First-principles data

CHCOH/Ru(0001)
functional: detailed balance with unit sticking on r2SCAN+rVV10//rev-vdW-DF2
remark: the same calculation in rev-vdW-DF2 missed its lab check on binding energies
common logarithm of the desorption rate coefficient k<sub>des</sub> in s⁻¹ at 200 °C: -23.8
common logarithm of the desorption rate coefficient k<sub>des</sub> in s⁻¹ at 300 °C: -16.5
common logarithm of the desorption rate coefficient k<sub>des</sub> in s⁻¹ at 400 °C: -11.4

amorphous phase of In-Ga-Zn-O with 3:1:2 cation stoichiometry, O atom (bonded to 1 In, 1 Ga and 1 Zn at 1.82 to 2.13 Å), quenched, defect-free, sample ID 2
functional: HSE06 on r2SCAN geometries
remark: such values missed their lab check; a learned potential made the glass
¹⁷O C_Q: 5.31 MHz

zinc-blende GaSb, B dopant on a Ga site, neutral charge state, defect density 1×10²⁰ cm⁻³
functional: HSE06 (partly with r2SCAN force constants) + T-matrix and Boltzmann transport
remark: the same calculation in r2SCAN missed its lab check
⟨τ<sub>ph</sub>-def⁻¹⟩ at 0.5 THz (mass difference only): 0.011 ns⁻¹
⟨τ<sub>ph</sub>-def⁻¹⟩ at 1 THz (mass difference only): 0.22 ns⁻¹
⟨τ<sub>ph</sub>-def⁻¹⟩ at 1.5 THz (mass difference only): 2.4 ns⁻¹
⟨τ<sub>ph</sub>-def⁻¹⟩ at 2 THz (mass difference only): 14 ns⁻¹
⟨τ<sub>ph</sub>-def⁻¹⟩ at 3 THz (mass difference only): 17 ns⁻¹

tetragonal Cu<sub>2</sub>MgY<sub>2</sub> [P4/mbm], cell and coordinates from the r²SCAN meta-GGA
functional: r2SCAN with spin–orbit coupling + Boltzmann transport with a constant relaxation time
remark: the same calculation in r2SCAN missed its lab check on Hall coefficients for a constant mean free path; the mean Hall coefficient's sign depends on the scattering that is assumed
low-field Hall coefficient R<sub>0</sub> for H ∥ a at T = 295 K: 0.666 ×10⁻¹⁰ m³/C
ordinary weak-field Hall coefficient at 295 K with the field along the c axis (negative for electron-like carriers): 0.940 ×10⁻¹⁰ m³/C
direction-averaged ordinary low-field Hall coefficient R<sub>H</sub> at 295 K (negative for electrons): 0.757 ×10⁻¹⁰ m³/C